CaCu5-type YCu5(21-30) surface / DFT (r2SCAN) / surface formation energy: 1.60 J m-2
Ca2Au7Al3 in P2/m / DFT (r2SCAN) / phonon-limited resistivity at 300 K along the most conductive direction (r2SCAN): 21.41 μΩ-cm / resistivity ratio of the least conductive to the most conductive direction at the r2SCAN level: 2.12 / ρph(77 K) from Ziman's formula with r2SCAN: 7.02 μΩ-cm / temperature coefficient of resistivity (TCR) due to electron-phonon scattering at 300 K, calculated with r2SCAN: 0.343 % per K / τ_Drude (300 K, r2SCAN): 5.0 fs / r2SCAN plasma frequency: 5.59 eV
SrPb2SnTe4 in R-3m / r2SCAN+rVV10 / D_calc: 6.82 g/cm³ / decomposition energy ΔEd (compound minus competing phases): 22 meV per atom / cohesive energy Ec: 3.51 eV/atom
Ru2CuAl3 in Cmmm / DFT (r2SCAN) / shear modulus: 109 GPa / Young's modulus: 274 GPa
MoOF3 in Cmcm / hybrid DFT (HSE06) / computed direct gap Eg^dir: 0.94 eV / computed Eg^SOC: 0.91 eV
LuNb2B4 in Immm / the Boltzmann equation for a metal (on r2SCAN's electron-phonon coupling, with PBEsol's spin-orbit correction) / electron MFP at 300 K (r²SCAN, incl. SOC correction if any): 13.7 nm / resistivity due to electron-phonon scattering at 300 K: 12.39 μΩ-cm / r2SCAN square-wire resistivity ρ (w = 8 nm, T = 300 K, any SOC correction included): 14.2 μΩ-cm / r2SCAN Drude scattering time τ of electrons at 300 K, including any SOC correction: 19.1 fs / maximum-to-minimum directional resistivity ratio from r2SCAN with any spin-orbit coupling correction: 2.97 / electrical resistivity due to phonon scattering at 300 K in the direction of highest conductivity (r²SCAN plus any spin-orbit coupling correction): 7.09 μΩ-cm
CuGa5Se8 in P-42m / DD-RSH-CAM with spin-orbit coupling / computed DD-RSH-CAM minimum direct gap minus fundamental gap: 0.05 eV
AgZnGaPo3 in Cm / hybrid DFT (HSE06) / computed VBM–CBM gap: 0.00 eV
Co4MnS8 in F-43m / DFT (r2SCAN) / largest atomic magnetic moment: 3.52 Bohr magnetons / μ_0M_s: 0.16 T / abs((N_↑ − N_↓)/(N_↑ + N_↓)) at EF: 100 % / energy change from FM to the most stable non-FM ordering: 47 meV per magnetic atom
HfZn2Ga in P4/mmm / DFT (r2SCAN) / enthalpy of formation: -0.39 eV/atom
LuZnGaO4 in R3m / r2SCANh / low-frequency dielectric constant: 12.2
Rb4HfO4 in P-1, temperature: 300 / DFT (r2SCAN) / c-axis lattice thermal conductivity at 300 K from the Boltzmann transport equation with r2SCAN: 0.85 W/(m K)
Mn4RhS8 in R3m / DFT (r2SCAN) / largest atomic magnetic moment: 3.97 Bohr magnetons / μ_0M_s: 0.24 T / abs((N_↑ − N_↓)/(N_↑ + N_↓)) at EF: 100 % / energy change from FM to the most stable non-FM ordering: -7 meV per magnetic atom
LiFePO4 (lithium iron(II) phosphate) in Pnma, temperature: 300 / hybrid DFT (HSE06) (remark: without scattering by spins) / highest principal lattice thermal conductivity at 300 K from the Peierls–Boltzmann equation with the HSE06 hybrid functional: 3.37 W/(m K) / mean lattice contribution to the thermal conductivity at 300 K with all elements monoisotopic (Boltzmann equation, HSE06): 2.58 W/(m K) / BTE-calculated a-axis lattice thermal conductivity κL at T = 300 K at the HSE06 level: 1.81 W/(m K) / lattice thermal conductivity along the b axis at 300 K from the Boltzmann transport equation with HSE06: 3.37 W/(m K) / κL along c at 300 K (HSE06, phonon BTE): 2.52 W/(m K)
ZnAl4As4Se in R3m / hybrid DFT (HSE06) / computed VBM–CBM gap: 2.14 eV
La3Te2S in P-3m1 / r2SCAN+rVV10 / bulk modulus B0: 67 GPa